HSE06 on r²SCAN+rVV10 geometries predicts that layered hexagonal (held flat) ZnO with Be on 33.3% of the cation sites (stress-free, one quasi-random Zn32Be16O48 cell) (remark: not checked against measurements) has an energy relative to the wurtzite phase of 203.4 meV per formula unit.
LDA gives Ca/Ta co-doped rocksalt AlN with 16.7% Ca and 8.33% Ta on the cation sites (0 GPa, Al36Ca8Ta4N48 quasirandom supercell, single configuration) (remark: the same calculation in r2SCAN+rVV10 missed its lab check) an energy relative to the wurtzite phase of 158.4 meV per formula unit.
r²SCAN+rVV10 predicts that AlN:Mg,O (layered hexagonal, planarity enforced, Mg = 8.33% of cations, O = 8.33% of anions) (0 GPa, Al44Mg4N44O4 quasirandom supercell, single configuration) (remark: not checked against measurements) has an energy relative to the wurtzite phase of 179.3 meV per formula unit.
LDA gives rs-AlN with 8.33 cation% Yb (0 GPa, Al44Yb4N48 quasirandom supercell, single configuration) (remark: the same calculation in r2SCAN+rVV10 missed its lab check) an energy relative to the wurtzite phase of 208.3 meV per formula unit.
HSE06 on r²SCAN+rVV10 geometries predicts that zinc blende AlN with Cr on 50% of the cation sites (stress-free, one quasi-random Al24Cr24N48 cell) (remark: not checked against measurements; a structure wasn't relaxed in its final electronic state; an electronic state is unsure; a structure has almost no gap, so the k-mesh may be too coarse; sensitive to the k-mesh or electronic state) has an energy relative to the wurtzite phase of 36.3 meV per formula unit.
r²SCAN predicts that rs-ZnO with 41.7 cation% Cd (0 GPa, Zn28Cd20O48 quasirandom supercell, single configuration) (remark: the same calculation in r2SCAN+rVV10 missed its lab check) has an energy relative to the wurtzite phase of 115.2 meV per formula unit.
r²SCAN+rVV10 predicts that La-doped zinc-blende GaN (4.17% of cations replaced) (0 GPa, Ga46La2N48 quasirandom supercell, single configuration) (remark: not checked against measurements) has an energy relative to the wurtzite phase of 19.7 meV per formula unit.
HSE06 on r²SCAN+rVV10 geometries predicts that cation-deficient rocksalt AlN with 6.25% Ge and 2.08% compensating vacancies on the cation sublattice (0 GPa, Al44Ge3N48 quasirandom supercell, single configuration) (remark: the same calculation in r2SCAN+rVV10 missed its lab check) has an energy relative to the wurtzite phase of 307.1 meV per formula unit.
r²SCAN+rVV10 predicts that zincblende Al0.67Sc0.33N with 8.33% of the cations replaced by Mg and 8.33% of the anions by O (0 GPa, Al28Sc16Mg4N44O4 quasirandom supercell, single configuration) (remark: not checked against measurements) has an energy relative to the wurtzite phase of 118.6 meV per formula unit.
GGA-PBEsol gives La-doped zinc-blende AlN (16.7% of cations replaced) (0 GPa, Al40La8N48 quasirandom supercell, single configuration) (remark: not checked against measurements) an energy relative to the wurtzite phase of 1.8 meV per formula unit.
LDA predicts that In-doped zinc-blende Al0.75Sc0.25N (2.08% of cations replaced) (0 GPa, Al35Sc12InN48 quasirandom supercell, single configuration) (remark: not checked against measurements) has an energy relative to the wurtzite phase of 94.9 meV per formula unit.
HSE06 on r²SCAN+rVV10 geometries gives layered hexagonal (held flat) GaN with Zn on 4.17% of the cation sites and Si on 4.17% of the cation sites (stress-free, one quasi-random Ga44Zn2Si2N48 cell) (remark: not checked against measurements) an energy relative to the wurtzite phase of 486.6 meV per formula unit.
GGA-PBEsol predicts that calcium and silicon co-doped zinc blende Al0.67Sc0.33N, 4.17 at.% Ca and 4.17 at.% Si on the cation sublattice (0 GPa, Al28Sc16Si2Ca2N48 quasirandom supercell, single configuration) (remark: not checked against measurements) has an energy relative to the wurtzite phase of 96.2 meV per formula unit.
r²SCAN gives Ca/Hf co-doped rocksalt AlN with 4.17% Ca and 4.17% Hf on the cation sites (0 GPa, Al44Ca2Hf2N48 quasirandom supercell, single configuration) (remark: the same calculation in r2SCAN+rVV10 missed its lab check) an energy relative to the wurtzite phase of 336.7 meV per formula unit.
GGA-PBEsol gives Lu-doped zinc-blende Ga0.75Sc0.25N (2.08% of cations replaced) (0 GPa, Ga35Sc12LuN48 quasirandom supercell, single configuration) (remark: not checked against measurements) an energy relative to the wurtzite phase of 51.7 meV per formula unit.
GGA-PBEsol predicts that zinc blende Al0.83Sc0.17N with Y on 2.08% of the cation sites (stress-free, one quasi-random Al39Sc8YN48 cell) (remark: not checked against measurements) has an energy relative to the wurtzite phase of 71.7 meV per formula unit.
LDA predicts that GaN:Mg,O (rock salt, Mg cation fraction 2.08%, O anion fraction 2.08%) (0 GPa, Ga47MgN47O quasirandom supercell, single configuration) (remark: the same calculation in r2SCAN+rVV10 missed its lab check) has an energy relative to the wurtzite phase of 840.1 meV per formula unit.
HSE06 on r²SCAN+rVV10 geometries predicts that In-doped zinc-blende Al0.83Sc0.17N (12.5% of cations replaced) (0 GPa, Al34Sc8In6N48 quasirandom supercell, single configuration) (remark: not checked against measurements) has an energy relative to the wurtzite phase of 68.7 meV per formula unit.
GGA-PBEsol predicts that rs-Al0.67Sc0.33N with 4.17 cation% La (0 GPa, Al30Sc16La2N48 quasirandom supercell, single configuration) (remark: the same calculation in r2SCAN+rVV10 missed its lab check) has an energy relative to the wurtzite phase of 134.1 meV per formula unit.
HSE06 on r²SCAN+rVV10 geometries predicts that rs-GaN with 2.08 cation% B (0 GPa, Ga47BN48 quasirandom supercell, single configuration) (remark: the same calculation in r2SCAN+rVV10 missed its lab check) has an energy relative to the wurtzite phase of 946.8 meV per formula unit.
GGA-PBEsol gives rs-AlN with 8.33 cation% Y (0 GPa, Al44Y4N48 quasirandom supercell, single configuration) (remark: the same calculation in r2SCAN+rVV10 missed its lab check) an energy relative to the wurtzite phase of 236.9 meV per formula unit.
r²SCAN+rVV10 predicts that vacancy-compensated Zn-substituted B1-GaN (dopant cation fraction 6.25%, 2.08% of N sites empty) (0 GPa, Ga45Zn3N47 quasirandom supercell, single configuration) (remark: this method missed its lab check) has an energy relative to the wurtzite phase of 800.0 meV per formula unit.
r²SCAN predicts that layered hexagonal (held flat) GaN with Er on 50% of the cation sites (stress-free, one quasi-random Ga24Er24N48 cell) (remark: not checked against measurements) has an energy relative to the wurtzite phase of 148.7 meV per formula unit.
r²SCAN predicts that vacancy-compensated Zr-doped zinc-blende Al0.75Sc0.25N (Zr on 6.25% and vacancies on 2.08% of cation sites) (0 GPa, Al32Sc12Zr3N48 quasirandom supercell, single configuration) (remark: not checked against measurements) has an energy relative to the wurtzite phase of 134.9 meV per formula unit.